PdNiAuIn2(11-20) surface in P3m1, 6.5 Å thick by r2SCAN meta-GGA -> surface energy 1.04 J/m²
Cu2CdSiS2Se2(110) surface in Fmm2, 13.9 Å thick by BEEF-vdW (remark: doubtful: it includes the strain energy of another functional's geometry) -> surface energy 0.55 J/m²
Ba3Pd2Ga2(100) surface in Immm, 4.3 Å thick by DFT (PBEsol) -> surface energy 0.64 J/m²
CaAu2Si2 in I4/mmm, (100) surface, 10.8 Å film by DFT (PBEsol) -> surface energy 1.05 J/m²
Ni2Se3(10-11) surface in R-3c, 5.0 Å thick by AM05 (remark: doubtful: it includes the strain energy of another functional's geometry) -> surface energy 0.66 J/m²
ZrPd2In(110) surface in P4/mmm, 4.8 Å thick by DFT (PBEsol) -> surface energy 1.16 J/m²
Rb2NiCl5 in I4mm, (100) surface, 14.1 Å film by PET-OMat-S (machine-learned potential) -> surface energy 0.11 J/m²
TiNb3CN3(11-20) surface in R3m, 6.2 Å thick by PET-MAD-S 1.6 (machine-learned potential) -> surface energy 2.69 J/m²
Sc4TiAs5(100) surface in I4/m, 8.4 Å thick by DFT (PBEsol) -> surface energy 1.12 J/m²
SrPdZnGe2(100) surface in I-4m2, 8.5 Å thick by r2SCAN meta-GGA -> surface energy 1.01 J/m²
ScBiO3 in P21/c, (010) surface, 11.1 Å film by r2SCAN meta-GGA -> surface energy 1.01 J/m²
WPt3(100) surface in Pmmn, 6.8 Å thick by optB88-vdW (remark: doubtful: it includes the strain energy of another functional's geometry) -> surface energy 2.13 J/m²
Fe2Pt3Ni in P4/mmm, (110) surface, 7.6 Å film by HSE06 hybrid DFT (remark: doubtful: it includes the strain energy of another functional's geometry) -> surface energy 1.95 J/m²
MgSnF6 in R-3, (11-20) surface, 5.3 Å film by PET-MAD-S 1.6+D3(BJ) (machine-learned potential) (remark: doubtful: the cells may differ in a second way, such as a distortion that only some of them made, so their differences needn't come from the stated change) -> surface energy 0.76 J/m²
BaAgF5 in P-1, (001) surface, 7.6 Å film by DFT (PBEsol) -> surface energy 0.16 J/m²
LiTaO2 in P63/mmc, (11-20) surface, 7.2 Å film by DFT-LDA (remark: doubtful: it includes the strain energy of another functional's geometry) -> surface energy 2.83 J/m²
SrZn(001) surface in Pnma, 15.5 Å thick by r2SCAN-L (remark: doubtful: it includes the strain energy of another functional's geometry) -> surface energy 0.52 J/m²
Cu3Au-type TiPt3(311) surface, 7.1 Å thick by HSE06 hybrid DFT (remark: doubtful: it includes the strain energy of another functional's geometry) -> surface energy 2.39 J/m²
Ir2ZnAl(110) surface in Fm-3m, 8.5 Å thick by HSE06 hybrid DFT (remark: doubtful: it includes the strain energy of another functional's geometry) -> surface energy 2.39 J/m²
TaW2Mo2 in R-3m, (0001) surface, 9.1 Å film by HSE03 (remark: doubtful: it includes the strain energy of another functional's geometry) -> surface energy 3.33 J/m²
Ti3In2 in R-3m, (0001) surface, 14.6 Å film by DFT (PBEsol) -> surface energy 1.89 J/m²
Mg3TaPd4 in P4/mmm, (110) surface, 4.1 Å film by HSE12s (remark: doubtful: it includes the strain energy of another functional's geometry) -> surface energy 1.44 J/m²
Mg2Zr2Ti(110) surface in I4/mmm, 6.4 Å thick by DFT-LDA (remark: doubtful: it includes the strain energy of another functional's geometry) -> surface energy 1.55 J/m²
Fe3Al4(100) surface in I4/mmm, 7.4 Å thick by MEAM (force field) -> surface energy 1.68 J/m²